Compound & Space group & Case & Method & Remark & Magnetic moment [μ_B/atom] \\
\hline
Cr3MnS4 & P2/m & - & r2SCAN & not the ground state & 1.61 \\
Cr2LaO6Y & R3 & ε_[0001] = +2%, uniaxial & HSE03 & - & 0.00 \\
CoCr3Na4O8 & P2/m & - & PBE+U & - & 0.19 \\
BEuRh4 & P6/mmm & - & PBE+U & - & 1.10 \\
AlO3V & R-3 & - & HSE06 & - & 0.40 \\
INNaTi & R3m & - & PBEsol & - & 0.22 \\
MnS & I-4m2 & +2% biaxial strain in the (001) plane, other dimensions held & r2SCAN+rVV10 & - & 0.00 \\
RbLaRu2O6 & P4/mmm & - & PBE & - & 0.08 \\
K4Mn2O5 & P21/c & - & PBE+U & - & 0.73 \\
Cu13Fe4Si4 & F-43m & - & PBE & - & 0.30 \\
MnP-type AsFe & Pnma & biaxial ε∥ = +1.2%, (010) plane & PBE & - & 0.00 \\
Ba3Mn2O9Rh & R3m & - & PBEsol & - & 0.06 \\